DFT results

- β-Si3N4(0001) with 6.0 NH2 and 6.0 NH per nm², reaction N-H* + MnCp2 → N-Mn(C5H5)* + CpH (first ligand exchange), 1.50 nm² cell: RPBE//r2SCAN+rVV10 (remark: not checked against measurements; a bond of the adsorbed molecule has already changed) ΔE_ads before reaction (negative if bound) 0.52 eV
- alpha-cristobalite SiO₂ (101) surface, single silanol coverage 4.9 /nm², reaction O-Fe(C5H5)* + N2H4 → O-Fe(NHNH2)* + CpH (co-reactant's ligand exchange; following O-H* + FeCp2 → O-Fe(C5H5)* + CpH; the grafted Fe is bonded to one O and one OH of the surface), slab model with a 1.63 nm² lateral cell: rev-vdW-DF2//r2SCAN+rVV10 (remark: not checked against measurements) ΔE_ads before reaction (negative if bound) -1.06 eV, net reaction energy including product desorption, from separated reactants to separated products 0.59 eV, reaction energy at the most stable site found, from separated reactants to separated products 0.53 eV, reaction energy ΔE, separated reactants → adsorbed products (before desorption) -0.51 eV, E_des of the gaseous product 1.10 eV